formula, symmetry, system, method, remark, result
wurtzite gallium(III) nitride, "P6_3mc, hexagonal", "N-site Sb, in its lowest form at each charge", hybrid DFT (HSE06), not checked against measurements, "change in charged-state formation energy at EF = VBM, q = +1, hydrostatic ΔV/V = -1.5% 442 meV; change in charged-state formation energy at EF = VBM, q = +1, hydrostatic ΔV/V = +1.5% -430 meV; formation energy at -2% (001) biaxial strain relative to the unstrained crystal, charge state +1, Fermi level at the valence band maximum 846 meV; formation energy at +2% (001) biaxial strain relative to the unstrained crystal, charge state +1, Fermi level at the valence band maximum -904 meV; E_form(ε = -1%) − E_form(ε = 0), uniaxial σ ∥ [100], q = +1, EF = EV, lowest-energy orientation 126 meV; E_form(ε = +1%) − E_form(ε = 0), uniaxial σ ∥ [100], q = +1, EF = EV, lowest-energy orientation -148 meV"
diamond cubic elemental silicon, "Fd-3m, cubic", "S substitutional, in its lowest form at each charge", hybrid DFT (HSE06), -, "ΔEf (q = 0) at a hydrostatic volume change ΔV/V0 = -1.5% -15 meV; ΔEf (q = 0) at a hydrostatic volume change ΔV/V0 = +1.5% 10 meV; formation energy at -2% (001) biaxial strain relative to the unstrained crystal, q = 0 -90 meV; formation energy at +2% (001) biaxial strain relative to the unstrained crystal, q = 0 -47 meV; ΔEf (q = 0) at -1% strain under uniaxial stress along [110] -20 meV; ΔEf (q = 0) at +1% strain under uniaxial stress along [110] -16 meV"
4H-carborundum, "P6_3mc, hexagonal", "O interstitial, in its lowest form at each charge", hybrid DFT (HSE06), not checked against measurements, "change in charged-state formation energy at EF = VBM, q = -2, hydrostatic ΔV/V = -1.5% 222 meV; change in charged-state formation energy at EF = VBM, q = -2, hydrostatic ΔV/V = +1.5% -217 meV; formation energy at -2% (001) biaxial strain relative to the unstrained crystal, charge state -2, Fermi level at the valence band maximum 324 meV; formation energy at +2% (001) biaxial strain relative to the unstrained crystal, charge state -2, Fermi level at the valence band maximum -675 meV; E_form(ε = -1%) − E_form(ε = 0), uniaxial σ ∥ [100], q = -2, EF = EV, lowest-energy orientation -40 meV; E_form(ε = +1%) − E_form(ε = 0), uniaxial σ ∥ [100], q = -2, EF = EV, lowest-energy orientation -170 meV"
wurtzite aluminium nitride, "P6_3mc, hexagonal", "Al-site Hg, in its lowest form at each charge", hybrid DFT (HSE06), not checked against measurements, "change in charged-state formation energy at EF = VBM, q = +1, hydrostatic ΔV/V = -1.5% 224 meV; change in charged-state formation energy at EF = VBM, q = +1, hydrostatic ΔV/V = +1.5% -219 meV; formation energy at -2% (001) biaxial strain relative to the unstrained crystal, charge state +1, Fermi level at the valence band maximum 283 meV; formation energy at +2% (001) biaxial strain relative to the unstrained crystal, charge state +1, Fermi level at the valence band maximum -287 meV; E_form(ε = -1%) − E_form(ε = 0), uniaxial σ ∥ [100], q = +1, EF = EV, lowest-energy orientation 14 meV; E_form(ε = +1%) − E_form(ε = 0), uniaxial σ ∥ [100], q = +1, EF = EV, lowest-energy orientation -97 meV"